First-principles data

| crystal | symmetry | theory | remark | magnetization M [μB per atom] |
|---|---|---|---|---|
| Sn3Co3As4 | P2_1/c, #14 | r²SCAN+rVV10 | the magnetic order is undecided | 0.0 |
| MgSr3Si8 | P-3m1, #164 | r2SCAN | - | 0.0 |
| Sr2LaO3 | P4/nmm | r2SCAN | - | 0.0 |
| Cr2SiO4 | Fddd | r²SCANh | - | 0.0 |
| CaBeC2O6 | C2/c, #15 | r2SCAN | - | 0.0 |
| BaPd3Si5 | C2/m | r2SCAN | - | 0.0 |
| WHfO4 | P-1, #2 | r²SCAN+U | the magnetic order is undecided | 0.3 |
| Ti2ZrO2 | Cmmm, #65 | r2SCAN | - | 0.0 |